{"compound": "Pd3S2", "space_group": "R32", "method": "HSE03", "DOS within ~0.2 eV of EF [states/eV per atom]": 0.313}
{"compound": "Pt2Rh", "space_group": "P-3m1", "method": "HSE12", "DOS within ~0.2 eV of EF [states/eV per atom]": 1.088, "avg. Fermi velocity vF [10⁵ m/s]": 4.977}
{"compound": "Lu3As2Bi", "space_group": "P-3m1", "method": "DFT-r2SCAN", "DOS within ~0.2 eV of EF [states/eV per atom]": 0.178, "VRH shear modulus G [GPa]": 50.79, "isotropic Young's modulus in the Voigt–Reuss–Hill (VRH) scheme [GPa]": 124.8, "elastic stiffness c11 [GPa]": 135.6, "elastic stiffness c12 [GPa]": 36.42, "elastic stiffness c13 [GPa]": 53.50}
{"compound": "SnGe3C2", "space_group": "Cm", "method": "DFT-r2SCAN", "DOS within ~0.2 eV of EF [states/eV per atom]": 0.272}
{"compound": "Sc2HfInC", "space_group": "P4/mmm", "system": "+1.5% strain along [110], no Poisson relaxation", "method": "DFT-r2SCAN", "DOS within ~0.2 eV of EF [states/eV per atom]": 0.397, "strain-induced change in total energy [meV per atom]": 2.929, "longitudinal stress in uniaxial tension (+) or compression (−) [GPa]": 3.309}
{"compound": "TiSi", "space_group": "P4/mmm", "method": "DFT-PBEsol", "remark": "doubtful", "DOS within ~0.2 eV of EF [states/eV per atom]": 0.517}
{"compound": "Hf3RhCu2", "space_group": "P4/mmm", "method": "DFT-PBEsol", "DOS within ~0.2 eV of EF [states/eV per atom]": 1.056, "VRH shear modulus G [GPa]": 37.48, "isotropic Young's modulus in the Voigt–Reuss–Hill (VRH) scheme [GPa]": 104.1, "elastic stiffness c11 [GPa]": 185.4, "elastic stiffness c12 [GPa]": 157.6, "elastic stiffness c13 [GPa]": 133.1}
{"compound": "VFeRhPt", "space_group": "Pmmm", "system": "+1% uniaxial strain along [001]", "method": "PBEsol+SOC", "remark": "doubtful", "DOS within ~0.2 eV of EF [states/eV per atom]": 0.578, "maximum site-projected spin moment [μ_B]": 2.615, "largest magnitude of the atomic orbital moment μL [μ_B]": 0.057}
{"compound": "SrTiPt2Ga", "space_group": "I-4m2", "system": "-0.5% biaxial strain in the (001) plane", "method": "HISS", "DOS within ~0.2 eV of EF [states/eV per atom]": 0.677, "strain-induced change in total energy [meV per atom]": 0.515, "mean biaxial stress (tension positive) [GPa]": -0.568}
{"compound": "In3BPSb3", "space_group": "R3m", "system": "lattice fixed to that of In3BAsSb3", "method": "r²SCAN+SOC", "DOS within ~0.2 eV of EF [states/eV per atom]": 0.067}
{"compound": "Ta2Co", "space_group": "I4/mcm", "system": "(110) in-plane biaxial strain of +1%", "method": "MS0", "remark": "doubtful: the average over energy may be far from the value at the Fermi level itself, and can even change the other way", "DOS within ~0.2 eV of EF [states/eV per atom]": 0.871}
{"compound": "Zr4AgSnC2", "space_group": "P-6m2", "method": "DFT-HSE06", "DOS within ~0.2 eV of EF [states/eV per atom]": 0.490}
{"compound": "CaBi2", "space_group": "P21/m", "system": "on the lattice of CaSb2", "method": "DFT-r2SCAN", "remark": "doubtful: a control may not isolate what it is meant to, or may not be quite as described", "DOS within ~0.2 eV of EF [states/eV per atom]": 0.287}
{"compound": "Pt5Ag", "space_group": "P4/mmm", "method": "TPSS", "DOS within ~0.2 eV of EF [states/eV per atom]": 1.414}
{"compound": "W2GaC", "space_group": "P6_3/mmc", "method": "DFT-HSE06", "DOS within ~0.2 eV of EF [states/eV per atom]": 0.423}
{"compound": "ordered Sn0.25Si0.75", "space_group": "P2/m", "system": "lattice fixed to that of GeSi3", "method": "DFT (LDA)", "DOS within ~0.2 eV of EF [states/eV per atom]": 0.088}
{"compound": "AgGaO2", "space_group": "I-42d", "system": "-1.2% [110] uniaxial strain", "method": "DFT-PBEsol", "DOS within ~0.2 eV of EF [states/eV per atom]": 0.265, "strain-induced change in total energy [meV per atom]": 0.475, "longitudinal stress in uniaxial tension (+) or compression (−) [GPa]": -0.946}
{"compound": "3R-NbSe2", "system": "-0.5% [11-20] uniaxial strain", "method": "HSE12s", "DOS within ~0.2 eV of EF [states/eV per atom]": 0.765, "avg. Fermi velocity vF [10⁵ m/s]": 2.782}
{"compound": "rock-salt CrC", "system": "(110) in-plane biaxial strain of -0.8%", "method": "DFT-r2SCAN", "DOS within ~0.2 eV of EF [states/eV per atom]": 0.516, "avg. Fermi velocity vF [10⁵ m/s]": 2.580, "spin polarization ratio near the Fermi energy [%]": 74.55, "maximum site-projected spin moment [μ_B]": 1.999, "strain-induced change in total energy [meV per atom]": 1.571, "mean biaxial stress (tension positive) [GPa]": -3.623}
{"compound": "HfTaMg2", "space_group": "P4/mmm", "method": "SCAN", "DOS within ~0.2 eV of EF [states/eV per atom]": 0.986, "avg. Fermi velocity vF [10⁵ m/s]": 3.417}
{"compound": "Sr2Ir2GaGe", "space_group": "P4mm", "method": "DFT-HSE06", "DOS within ~0.2 eV of EF [states/eV per atom]": 0.420}
{"compound": "HfTaIr4Zn2", "space_group": "P4/mmm", "method": "r²SCAN+SOC", "DOS within ~0.2 eV of EF [states/eV per atom]": 0.272}
{"compound": "rock-salt NbC", "system": "+0.75% [111] uniaxial strain", "method": "DFT (LDA)", "DOS within ~0.2 eV of EF [states/eV per atom]": 0.365, "avg. Fermi velocity vF [10⁵ m/s]": 8.031, "strain-induced change in total energy [meV per atom]": 0.830, "longitudinal stress in uniaxial tension (+) or compression (−) [GPa]": 3.366}
{"compound": "BaAg2Si2", "space_group": "I4/mmm", "method": "LDA (VWN)", "DOS within ~0.2 eV of EF [states/eV per atom]": 0.371}